{"formula": "InP(110) surface carrying 4.1 adsorbed oxygen atoms per nm², with no adsorbates beforehand", "case": "1.47 nm^2 surface supercell", "xc": "r²SCAN+rVV10", "remark": "a rebuilt layer, which a real surface needn't reach; this method missed its lab check on level shifts", "highest occupied state of the slab's upper half relative to the vacuum level [eV]": -5.40, "E_CBM − E_vac for the slab's top half [eV]": -3.92}
{"formula": "Ni3 Si1", "sg": "Pm-3m, cubic", "case": "interstitial sodium diffusion", "xc": "RPBE on r²SCAN geometries", "remark": "not checked against measurements", "E_m (3D) [eV]": 1.56, "dissolution energy of Na at the rate-limiting saddle point (reference: bulk sodium) [eV]": 7.13}
{"formula": "Ru(EtCp)2 adsorbed on Al/Ru-terminated RuAl(110)", "xc": "rev-vdW-DF2", "change in zero-point vibrational energy (ZPVE) upon adsorption [eV]": -0.09, "Bader net charge Q_ads [e]": -0.05, "adsorption-induced work function change at a coverage of one adsorbate per 1.77 nm² [eV]": -0.81, "highest harmonic wavenumber of the adsorbate [cm⁻¹]": 3149}
{"formula": "TiCl4/Cl-covered γ-TiAl(110) (Al-terminated, 8.8 Cl/nm²)", "case": "cell cross-section 1.37 nm^2", "xc": "rev-vdW-DF2", "remark": "the surface itself rearranges; the layer has a lower arrangement that the search missed; the search may have missed a lower arrangement of the layer; may include a further rebuilding of the surface; the layer is metastable", "minimum adsorbate–surface Cl–Al distance [Å]": 2.53, "largest Ti-Cl bond length inside the adsorbate [Å]": 2.29}
{"formula": "rutile TiO2", "sg": "P42/mnm", "case": "Pd on Ti's site, charge 0, atom: Ti with 6 O at 1.94 to 1.98 Å, 3.6 Å from the defect", "xc": "HSE06 ΔSCF on r²SCAN geometries", "remark": "such values missed their lab check, which had only other elements", "ΔBE(Ti 2p) vs. defect-free bulk [eV]": -0.05}
{"formula": "Mg substituting for Ru at the coincidence interface of RuAl(110) with Ti-terminated TiN(111)", "case": "one solute atom per 1.64 nm², matched at 13:21 surface cells, rotated by 11.3°, TiN strained by 1.7% and -1.2%", "xc": "DFT (PBEsol)", "remark": "not checked against measurements; an idealized interface, with no sites tried inside the TiN", "impurity segregation energy at the most favourable site with respect to a substitutional lattice site in bulk RuAl (negative = exothermic) [eV]": -0.12}
{"formula": "otherwise H-saturated Ge(001)(2×1)", "case": "reaction I* + H* → HI(g) (recombinative desorption) at facing atoms of two dimer rows (Ge-I and Ge-H), periodic surface cell, 2.56 nm²", "xc": "r²SCAN+rVV10", "ZPE(separated products) − ZPE(initial state) [eV]": -0.08}
{"formula": "Mn at the coincidence interface of Cu(111) with O-terminated α-quartz SiO2(0001)", "case": "one solute atom per 0.66 nm², matched at 4:1 surface cells, rotated by 0°, SiO2 strained by 2.8% and 2.8%", "xc": "RPBE", "remark": "not checked against measurements; an idealized interface, with no sites tried inside the SiO2", "ΔE_seg for the most stable segregation site, bulk Cu substitutional reference (negative = attractive) [eV]": -0.89}
{"formula": "near-interface As vacancy in Al2O3/In0.5Ga0.5As(110)", "case": "interface 1 (Al2O3 on the upper (110) face of In0.5Ga0.5As), 3.1 Å into In0.5Ga0.5As, bonded to 2 Ga + 2 In", "xc": "HSE06 hybrid DFT", "remark": "one site in one model; this method missed its lab check", "Fermi-contact term A_iso for Ga-69, atom of highest spin density, q = -2 [MHz]": 1490.4}
{"formula": "a-InGaZnO (In:Ga:Zn = 5:1:3)", "case": "O atom (bonded to 3 In; 3.54 Å from the defect) at interstitial H (charge -1; as a hydroxyl; nearest metals Zn at 2.6 Å, In at 2.6 Å, Ga at 2.6 Å, Zn at 2.6 Å and Ga at 2.7 Å)", "xc": "LAK on r²SCAN geometries", "remark": "such values missed their lab check; a learned potential made the glass; it may ionize in a larger cell; metals trap two of the electrons, and in HSE06 such forms are almost never as stable as charge +1; includes a lasting rearrangement of the glass", "¹⁷O quadrupole coupling constant (C_Q) [MHz]": 4.22}
{"formula": "fluorine-terminated diamond(100) (2×1), a single F on every dimer atom", "case": "etch step H(g) → H (on its neighbour C), with the surface's C-C parted (the first reaction of H• near the C-C back bond of (*C)2(*CF)CF), 1.01 nm^2 surface supercell", "xc": "r²SCAN+rVV10", "remark": "not checked against measurements", "energy of adsorption before the reaction step (negative if bound) [eV]": -0.04, "ΔE_rxn (separated reactants → product) [eV]": 0.45}
{"formula": "2H-MoS2", "case": "N_S-Se_S associate, 2H, lattice fixed at experiment, q = 0, C1", "xc": "DFT (PBEsol)", "average distance between the defect N atom and 3 neighboring Mo atoms [Å]": 2.001}